DFT results

ZrTiSi2 (Cmmm) was studied in DFT-PBEsol, where its density equals 5.123 g/cm^3, its average distance from each atom to its closest neighbor equals 2.635 Å, its unit-cell parameter a equals 3.753 Å, its b equals 4.427 Å, its c-axis lattice parameter equals 7.619 Å and its mean distance between the zirconium site and the 12 closest atoms equals 2.883 Å.

Within DFT-r2SCAN, Nb3CN2 (Amm2) is found to have a density of 7.527 g/cm^3, an average distance from each atom to its closest neighbor of 2.093 Å, a unit-cell parameter a of 2.925 Å, a b of 9.211 Å, a c-axis lattice parameter of 5.219 Å and a mean radius of the first coordination shell around the niobium site of 2.162 Å.

Hf6AlSiC4 (P-6m2) was studied in DFT-PBE, where its density equals 10.81 g/cm^3, its average distance from each atom to its closest neighbor equals 2.375 Å, its unit-cell parameter a equals 3.297 Å, its c-axis lattice parameter equals 19.16 Å and its mean radius of the first coordination shell around the hafnium site equals 2.298 Å.

Within DFT-PBE, InGaNSb (Pmm2) is found to have a density of 6.119 g/cm^3, an average distance from each atom to its closest neighbor of 2.243 Å, a unit-cell parameter a of 3.338 Å, a b of 4.274 Å, a c-axis lattice parameter of 6.093 Å and a mean distance between the nitrogen site and the 4 closest atoms of 2.149 Å.

Within rev-vdW-DF2, Fe2OSeI2 (P4mm) is found to have a density of 6.150 g/cm^3, an average distance from each atom to its closest neighbor of 2.414 Å, a unit-cell parameter a of 3.820 Å, a c-axis lattice parameter of 8.518 Å and a mean radius of the first coordination shell around the iron site of 2.254 Å.

Within DFT (LDA), HfGe2SiO8 (Cmm2) is found to have a density of 6.962 g/cm^3, an average distance from each atom to its closest neighbor of 1.836 Å, a unit-cell parameter a of 6.201 Å, a b of 6.338 Å, a c-axis lattice parameter of 5.824 Å and a mean distance between the hafnium site and the 6 closest atoms of 2.024 Å.

ordered In0.5Ga0.5As0.5Sb0.5 (R3m) was studied in DFT-PBE, where its density equals 5.258 g/cm^3, its average distance from each atom to its closest neighbor equals 2.655 Å, its unit-cell parameter a equals 4.386 Å, its c-axis lattice parameter equals 21.68 Å and its mean distance between the arsenic site and the 4 closest atoms equals 2.640 Å.

Within DFT-PBE, PtGe (platinum monogermanide) (P6_3mc) is found to have a density of 10.30 g/cm^3, an average distance from each atom to its closest neighbor of 2.436 Å, a unit-cell parameter a of 3.690 Å, a c-axis lattice parameter of 7.322 Å and a min. NN distance for Pt of 2.436 Å.